Calculated properties

Compound & Space group & Theory & Result \\
\hline
ZrThF₈ & P4̄ & r2SCAN meta-GGA & D_calc 6.32 g/cm3; cohesion energy 6.09 eV per atom \\
Ta2Mn3OsC & P4/mmm & r2SCAN meta-GGA & D_calc 13.08 g/cm3; energy above the convex hull of competing phases 527 meV per atom; cohesion energy 5.72 eV per atom; N(EF) 0.46 per eV per atom \\
GaRh₃Y₂ & R3̄m & r2SCAN meta-GGA & D_calc 8.68 g/cm3; energy above the convex hull of competing phases -17 meV per atom; cohesion energy 5.47 eV per atom; N(EF) 0.45 per eV per atom \\
SrCaTi2O6 & Pbcm & r²SCAN+rVV10 & D_calc 4.61 g/cm3; energy above the convex hull of competing phases 13 meV per atom; cohesion energy 6.62 eV per atom \\
Ba3Bi2ZrO9 & P3c1 & r2SCAN meta-GGA & D_calc 7.37 g/cm3; energy above the convex hull of competing phases 17 meV per atom; cohesion energy 5.31 eV per atom \\
ZrGe₂O₆ & P3̄1m & r²SCAN+rVV10 & D_calc 5.91 g/cm3; energy above the convex hull of competing phases 41 meV per atom; cohesion energy 5.98 eV per atom \\
Tl2I4O3 & P-1 & r²SCAN+rVV10 & D_calc 6.26 g/cm3; energy above the convex hull of competing phases 60 meV per atom; cohesion energy 2.56 eV per atom \\
Pd₂NaH & Fd3̄m & DFT (PBEsol) & D_calc 6.33 g/cm3; N(EF) 0.41 per eV per atom \\